First-principles data

Crystal	Symmetry	Functional	Result	measured
SbTeI	P3m1	HSE06 hybrid DFT	calculated least direct gap 1.23 eV	-
Hg2SnBr6	#12	HSE06 hybrid DFT	calculated band gap 2.10 eV	-
anti-CdCl2-type cesium oxide	#166	DD-RSH-CAM with spin-orbit coupling	calculated band gap 3.43 eV	band gap = 2.0 eV
Sr2RhTaO6	#14	r2SCAN meta-GGA	electronic permittivity 5.69; lowest optical vibration 73 cm⁻¹; highest vibration at Γ, with the longitudinal shift 840 cm⁻¹; largest principal refractive index 2.39; largest principal Born charge of Ta 8.17 e	-
3R-zirconium dichloride	#160	vdW-DF-cx	magnetic moment 0.00 μB per atom	-
RbLi6Te	P4/mmm	r2SCAN+rVV10	density 1.72 g/cm³; energy above competing phases 208 meV/atom; cohesive energy 1.89 eV/atom; states at Fermi level 0.29 per eV per atom	-
pyrite-type osmium ditelluride	-	a learned potential, quasi-harmonic to first order, on a structure that the potential relaxed and DFT didn't	thermal expansion along c at 300 K by a learned potential 6.1 10⁻⁶/K	-
titanium nitride fluoride (TiNF)	#59	HSE06 hybrid DFT	calculated band gap 1.71 eV	-
scandium bromide (ScBr3)	#148	r2SCAN+D4	volume 30.6 Å³ per atom	-
copper monotelluride (CuTe)	#216	r2SCAN+rVV10	density 6.48 g/cm³; energy above competing phases 38 meV/atom; cohesive energy 3.35 eV/atom; states at Fermi level 0.71 per eV per atom	CuTe (Pmmn): cohesive energy = 578 kJ/mol (heats of formation); CuTe (orthorhombic, Pmmn): density = 7.09 g/cm³ (298 K)
Th2Si	#140	r2SCAN meta-GGA	volume 27.3 Å³ per atom	-
Si3P2S7	#5	optB86b-vdW	density 2.05 g/cm³; energy above competing phases 96 meV/atom	-